Calculated properties

GB diffusion of Se in the Σ5 (310)[001] symmetric tilt GB of fcc Ag; RPBE (remark: the same calculation in r2SCAN missed its lab check); energy of the substitutional Se above the most stable state of Se there: 0.00 eV; energy of the pair of substitutional Se and a vacancy on Ag sites above the most stable state of Se there: 0.28 eV; energy of the Se interstitial or interstitialcy above the most stable state of Se there: 0.24 eV